Computed values

At the DFT-HSE06 level, Li2Ba2CeO5 (space group No. 12) shows a calculated Eg^dir of 4.09 eV and a calculated band gap including spin-orbit coupling of 3.96 eV.

According to DFT-HSE06, perovskite KMgF3 (space group No. 221) has a calculated Eg^dir of 9.91 eV and a calculated band gap including spin-orbit coupling of 9.60 eV.

At the r2SCAN+rVV10 level, C13H9IN2O6 (space group P-1) shows a calculated Eg^dir of 2.29 eV and a calculated band gap including spin-orbit coupling of 2.16 eV.

At the DFT-HSE06 level, Na2AcPuSe4 (space group No. 10) shows a calculated Eg^dir of 2.25 eV.

At the DFT-HSE06 level, CaBiIrO6 (space group P-31c) shows a calculated Eg^dir of 0.19 eV.

According to DFT-HSE06, Ag2TeSe2S (space group Cc) has a calculated Eg^dir of 1.10 eV, a calculated band gap including spin-orbit coupling of 0.92 eV and a calculated minimum direct band gap with spin-orbit coupling of 0.96 eV.

According to DFT-HSE06, Y2(CO3)2(C2O4)·2H2O (space group No. 63) has a calculated Eg^dir of 5.41 eV and a calculated band gap including spin-orbit coupling of 5.41 eV.

At the DFT-r2SCAN level, La2MnZnAs2O2 (space group No. 115) shows a calculated Eg^dir of 1.54 eV.

At the DFT-HSE06 level, Rb2NbSCl5 (space group No. 107) shows a calculated Eg^dir of 2.90 eV and a calculated band gap including spin-orbit coupling of 2.87 eV.

At the DFT-HSE06 level, Y2Zr2O7 pyrochlore shows a calculated Eg^dir of 4.46 eV and a calculated band gap including spin-orbit coupling of 4.41 eV.

At the r2SCAN+rVV10 level, Li3Ca3Bi2Sb (space group No. 189) shows a calculated Eg^dir of 1.23 eV and a calculated band gap including spin-orbit coupling of 0.83 eV.

According to DFT-HSE06, KLaMo2O8 (space group No. 164) has a calculated Eg^dir of 5.67 eV and a calculated band gap including spin-orbit coupling of 5.61 eV.

At the DFT-r2SCAN level, Ba3Sr4Sn4 (space group No. 71) shows a calculated Eg^dir of 0.38 eV and a calculated band gap including spin-orbit coupling of 0.22 eV.

At the DFT-HSE06 level, K2NaInP2 (space group No. 72) shows a calculated Eg^dir of 1.90 eV and a calculated band gap including spin-orbit coupling of 1.90 eV.

At the DFT-HSE06 level, Mo3Te4Se2 (space group No. 156) shows a calculated Eg^dir of 0.61 eV, a calculated band gap including spin-orbit coupling of 0.45 eV and a calculated minimum direct band gap with spin-orbit coupling of 0.45 eV.

According to DFT-HSE06, KZnTiSe3 (space group No. 11) has a calculated Eg^dir of 1.34 eV.

At the r2SCAN+rVV10 level, Se2Br2 (space group No. 14) shows a calculated Eg^dir of 2.03 eV.

According to DFT-HSE06, Ag3Rh2NpS6 (space group C2/m) has a calculated Eg^dir of 1.10 eV.

According to DFT-HSE06, CaAg(SO4)2 (space group No. 2) has a calculated Eg^dir of 2.21 eV.

According to DFT-HSE06, CoC8O4F4·4H2O (space group No. 2) has a calculated Eg^dir of 4.05 eV.

According to GW (G0W0@r2SCAN), SiSe2 (space group I4/mcm) has a calculated Eg^dir of 3.40 eV, a spectral weight of the quasiparticle peak at the VBM of 0.78, a Z factor at the conduction band edge of 0.80, a calculated band gap including spin-orbit coupling of 3.40 eV and a calculated minimum direct band gap with spin-orbit coupling of 3.40 eV. As measured, SiSe2 (phase not stated) has a band gap of 2.4 eV.

At the DFT-HSE06 level, EuSb2F12 (space group C2) shows a calculated Eg^dir of 1.37 eV.

According to DFT-HSE06, Sn2WO5 (space group No. 14) has a calculated Eg^dir of 2.91 eV and a calculated band gap including spin-orbit coupling of 2.83 eV.

At the DFT-HSE06 level, NpSbBr6 (space group No. 5) shows a calculated Eg^dir of 3.26 eV.

According to DFT-HSE06, Li11GeAs5 (space group No. 8) has a calculated Eg^dir of 0.19 eV, a calculated band gap including spin-orbit coupling of 0.19 eV and a calculated minimum direct band gap with spin-orbit coupling of 0.19 eV.

According to DFT-HSE06, SrCu2(BO3)2 (space group No. 121) has a calculated Eg^dir of 3.86 eV.

According to r2SCAN+rVV10, Na2PtI6 (space group No. 148) has a calculated Eg^dir of 1.50 eV and a calculated band gap including spin-orbit coupling of 0.98 eV.

At the DFT-HSE06 level, RbAmO3 (space group No. 221) shows a calculated Eg^dir of 2.51 eV.

According to DFT-HSE06, C10H22CoN4O16P4 (space group No. 2) has a calculated Eg^dir of 5.09 eV.

According to DFT-HSE06, C16H24CoKO10 (space group R3) has a calculated Eg^dir of 5.59 eV and a calculated band gap including spin-orbit coupling of 5.54 eV.

According to DFT-HSE06, Cs2CdSnTe4 (space group No. 121) has a calculated Eg^dir of 2.10 eV, a calculated band gap including spin-orbit coupling of 1.32 eV and a calculated minimum direct band gap with spin-orbit coupling of 2.03 eV.

According to DFT-HSE06, KMn(SeO4)2 (space group No. 2) has a calculated Eg^dir of 3.16 eV.